First-principles data

bare Rh(111) surface, O atom (bonded to C and Al, and to Rh of the surface) of intact adsorbed AlMe2(OiPr), adsorbed at a surface density of 1.01 × 10¹⁴ per cm²; r²SCAN ΔSCF on r²SCAN+rVV10 geometries (remark: its lab check passed, but had no case like this; partly dissociated, with a bond stretched by over 18%; at best metastable, as a reacted form is lower); O 1s core-level binding energy relative to EF (calibrated against one experimental peak) 531.01 eV